First-principles data

ωB97M-V//ωB97X-D3(BJ) gives gaseous Mo(CO)3(PMe3) (name: tricarbonyl(trimethylphosphine)molybdenum) a ΔE_relax (cation, neutral geometry → cation geometry) of -0.41 eV and an E(anion//anion) − E(anion//neutral) of -0.07 eV.

harmonic transition-state theory on rev-vdW-DF2 gives the reaction Al(CH3)3* + ScBr3* → Al(CH3)3Br* + ScBr2* on the Al/Sc-terminated Al3Sc(111) surface (remark: this method missed its lab check on barriers; the saddle is only one stage's, and another may be higher; DFT didn't follow the whole path) a base-10 logarithm of the per-site forward rate constant in s⁻¹ at 200 °C and unit coverages of 2.6, a base-10 logarithm of the per-site forward rate constant in s⁻¹ at 300 °C and unit coverages of 4.6 and a base-10 logarithm of the per-site forward rate constant in s⁻¹ at 400 °C and unit coverages of 6.1.

PBEsol on r²SCAN geometries predicts that Ru migration by the vacancy mechanism in Re [P63/mmc] (on Re's site, paired with a vacancy of Re) (remark: not checked against measurements) has a 3D migration barrier of 2.01 eV, a maximum saddle-point energy of the dopant-moving jumps, with the lowest dopant–vacancy pair as zero of 2.01 eV and a solute–vacancy binding energy (positive = attractive) of 0.03 eV.

rev-vdW-DF2 predicts that an ordered monolayer of the phosphonic acid C18H39O3P (R-PO(OH)2 → RPO3H* + H*, R = octadecyl, H* on a surface anion) on pristine m-HfO2(-111) (4.58 molecules per square nanometre, with 2 in the computational cell) (remark: not checked against measurements; a proton has passed between the heads, so the equation gives their average form) has a grafting energy per molecule from the vapour onto the ungrafted surface (favourable when negative) of -4.03 eV and an areal reaction energy ΔE/A (uncoated surface and gas as reference, ΔE < 0 favorable) of -18.5 eV/nm².

PBEsol ΔSCF on r²SCAN+rVV10 geometries gives a C atom (in C14H17Ru; bonded to 3 H and C) of the adsorbed product of the step Ru(EtCp)2 → C14H17Ru* + H* (Ru(EtCp)2 dissociates at a C-H bond of an ethyl's CH3) on clean Ru(0001) surface (adsorbed at a surface density of 0.99 × 10¹⁴ per cm²) (remark: not checked against measurements; the product may have lower forms; the hole is probably overscreened in this small cell; a charge-transfer final state, so the main line may lie higher) a core-level C 1s binding-energy shift (relative to C bonded to 3 H and C in gaseous Ru(EtCp)2, after adding the adsorbate-free surface's work function) of 0.72 eV.

RPBE gives a 3-atom Ni cluster on bare W-terminated WC(0001) (most favorable adsorption geometry found, cluster unreacted with the surface) (remark: the same calculation in r2SCAN+rVV10 missed its lab check) an energy gain per atom on clustering of isolated adatoms (positive if clustering is favourable) of 0.12 eV, an E_(N−1) + E_1 − E_N (adsorbed clusters and isolated adatom) of 0.28 eV, an excess energy per atom relative to the bulk metal of -0.09 eV and an energy released per atom on forming the adsorbed cluster from free gas-phase atoms (positive if exothermic) of 4.23 eV.

PBE0-D3(BJ)//ωB97X-D3(BJ) gives Cl-atom loss on electron ionization of gaseous LaCl3(PH3) (products: LaCl2(PH3)⁺ + Cl + 2 e⁻) (remark: not checked against measurements) a minimum energy thermochemically required for the reaction at 0 K of 10.71 eV.

ωB97M(2)//PBE0-D3(BJ) gives the gas-phase reaction GaI3 + H2S → GaI2(SH) + HI (remark: not checked against measurements) a ΔH_rxn at 298 K of 36.4 kJ/mol.